Calculated properties

## AgBaO2 (001) in Cmcm, 8.7 Å film
GGA-PBE results
surface energy per unit area: 0.37 J/m2

## rock-salt titanium(III) nitride (001) in Fm-3m, 10.6 Å film
GGA-PBE results
surface energy per unit area: 1.22 J/m2

## NbMo2 in P-3m1, (10-10) surface, 7.7 Å film
r²SCAN results
surface energy per unit area: 3.06 J/m2

## CaFI in P63/mmc, (11-20) surface, 8.3 Å film
DFT-LDA results
remark: doubtful: it includes the strain energy of another functional's geometry
surface energy per unit area: 0.23 J/m2

## ZnSnSeTe (11-20) in R3m, 8.1 Å film
GGA-PBE results
surface energy per unit area: 0.14 J/m2

## CuCoGeSi (010) in Pmc21, 5.7 Å film
PET-OMat-S (machine-learned potential) results
surface energy per unit area: 1.32 J/m2

## InCl in Cmcm, (001) surface, 20.3 Å film
GGA-PBEsol results
remark: doubtful: it includes the strain energy of another functional's geometry
surface energy per unit area: 0.16 J/m2

## PdAu4 in C2/m, (001) surface, 6.0 Å film
PET-OMat-S (machine-learned potential) results
surface energy per unit area: 0.88 J/m2